First-principles data

With r2SCAN+rVV10, we obtain for Zn_4 on the Ru(0001) surface with θ_H = 1 ML in fcc hollows (most favorable stacked or standing-up configuration) a d_min(Zn-Zn) in the cluster of 2.37 Å, a min. distance to a surface hydrogen atom of 1.97 Å, a net Bader charge of the cluster of 1.10 e, a Hirshfeld net spin population N↑ − N↓ of the cluster of 0.0 μ_B and a cluster adhesion energy referenced to the unrelaxed gas-phase cluster in its supported shape (positive means bound) of 3.89 eV.
With r2SCAN+rVV10, we obtain for a 5-atom Zn cluster on bare InP(110) (lowest heaped or upright form) a d_min(Zn-Zn) in the cluster of 2.41 Å, a min. distance to a surface phosphorus atom of 2.32 Å, a net Bader charge of the cluster of 0.71 e, a Hirshfeld net spin population N↑ − N↓ of the cluster of 0.0 μ_B and a cluster adhesion energy referenced to the unrelaxed gas-phase cluster in its supported shape (positive means bound) of 4.97 eV.